Calculated properties

compound, case, method, remark, zirconium-91 principal hyperfine coupling (smallest in magnitude) [MHz], intermediate-magnitude principal value of the ⁹¹Zr hyperfine tensor [MHz], largest-magnitude principal value of the ⁹¹Zr hyperfine tensor [MHz]
m-zirconia, "Ge_Zr–Ge_Zr pair, charge +1, spin 1/2, about Ci symmetry, nucleus: Zr with 7 O at 2.05 to 2.30 Å, 4.52 Å from the atom with the most spin, mean of 2 alike", hybrid DFT (HSE06), the isotropic part is numerically unsure by about 3 MHz; the isotropic part lacks core polarization, -0.38, -0.41, -0.84